Computed values

NaNiO$_{8}$S$_{2}$ (space group C2/m) by r²SCAN+U → atomic volume 12.0 Å3/atom
Cl$_{4}$F$_{2}$Rb$_{2}$Ta (space group C2/m) by r²SCAN+rVV10 → atomic volume 25.2 Å3/atom
Pb3Te2S (space group Immm) by r²SCAN+rVV10 → atomic volume 31.5 Å3/atom
CsHgScTe$_{3}$ (space group Cmcm) by r²SCAN+rVV10 → atomic volume 34.8 Å3/atom
Ag$_{2}$S$_{4}$SbTe (space group C2/c) by r2SCAN → atomic volume 21.8 Å3/atom
Ca$_{4}$CuPd$_{3}$ (space group Pmm2) by r2SCAN → atomic volume 23.4 Å3/atom
CdFO$_{3}$V (space group P2$_{1}$/m) by r2SCAN → atomic volume 12.4 Å3/atom
AgO$_{6}$Pb$_{2}$Pu (space group R3) by r²SCAN+U → atomic volume 15.4 Å3/atom
ErK$_{3}$S$_{6}$Tb$_{2}$ (space group C2/m) by r²SCAN+rVV10 → atomic volume 25.4 Å3/atom
AgBaFeP (space group P4/nmm) by r2SCAN → atomic volume 22.6 Å3/atom
BaPtSb (space group P6$_{3}$/mmc) by r²SCAN+rVV10 → atomic volume 29.4 Å3/atom
NiRh$_{2}$Ru (space group P4/mmm) by r2SCAN → atomic volume 13.0 Å3/atom
BiO$_{6}$RuSr (space group P$\bar{3}$1c) by r2SCAN → atomic volume 14.9 Å3/atom
Sb$_{4}$ScY$_{3}$ (space group P2/c) by r²SCAN+rVV10 → atomic volume 28.5 Å3/atom
Cl$_{5}$CsCuMn (space group C2/c) by r²SCAN+U+rVV10 → atomic volume 26.7 Å3/atom
AuCl$_{5}$K$_{6}$ (space group C2/m) by r²SCAN+rVV10 → atomic volume 31.2 Å3/atom